{"compound": "Pt8Zn", "space_group": "I4/mmm", "method": "r²SCAN", "heat of formation [eV per atom]": -0.18}
{"compound": "Co3Al2B2 (cobalt aluminum boride)", "space_group": "P2/m, no. 10", "system": "(013) face", "method": "r²SCAN", "surface energy [J m⁻²]": 1.90}
{"compound": "chalcopyrite As2BeGe", "method": "G0W0@r²SCAN (with r²SCAN's spin-orbit coupling added)", "computed minimum direct band gap (G0W0+SOC) [eV]": 1.80, "computed minimum direct gap minus fundamental gap from G0W0 with spin-orbit coupling [eV]": 0.37}
{"compound": "Gd-Ni compound GdNi3", "space_group": "R-3m, no. 166", "method": "r²SCAN", "shear modulus μ [GPa]": 59, "tensile modulus [GPa]": 154}
{"compound": "NbOsB", "space_group": "Pbam", "system": "(101) surface", "method": "r²SCAN", "surface energy [J m⁻²]": 3.48}
{"compound": "molybdenite (MoS2)", "space_group": "P6_3/mmc, no. 194", "method": "full matrix elements in PBEsol, on HSE06's bands", "μ_e from full e–ph matrix elements [cm²/Vs]": 200, "hole mobility calculated with full matrix elements [cm²/Vs]": 300}
{"compound": "Fe2OS2Sr", "space_group": "Pmmn, no. 59", "method": "HSE", "computed minimum direct band gap [eV]": 2.52}
{"compound": "Sr14Nb6O29", "space_group": "P1", "method": "r²SCAN+rVV10", "V/N [Å³/atom]": 14.6}
{"compound": "Ti4GaC3 (titanium gallium carbide)", "space_group": "P6_3/mmc, no. 194", "method": "r²SCAN with the coupling to phonons", "Sommerfeld coefficient γ (r2SCAN, SOC-corrected where applicable) [mJ/(mol K²)]": 4.79}
{"compound": "La-Zr-Rh compound LaZrRh", "space_group": "P4/nmm, no. 129", "method": "r²SCAN+D4", "heat of formation [eV per atom]": -0.60}
{"compound": "AsSY", "space_group": "Pnma, no. 62", "method": "r²SCAN+rVV10", "V/N [Å³/atom]": 20.6}
{"compound": "Sc3AuO (scandium gold oxide)", "space_group": "I4/mcm, no. 140", "system": "(100) face", "method": "r²SCAN+rVV10", "surface energy [J m⁻²]": 1.77}